Computed values

crystal; case; functional; remark; log₁₀(k_TST/s⁻¹) per bond (80 °C, [preassociated etchant] = 1 M)
the aqueous cleavage of the Si-C bond of Si(OSiH3)2(OH)-CH3 (a cluster model of a low-k organosilicate) by two HF; 3 further explicit waters, etchant at 1 mol/L, its parts already together, associative path; PBE0-D3(BJ)/SMD//B3LYP-D4; "this method missed its lab check; the change with temperature is unreliable"; -14.7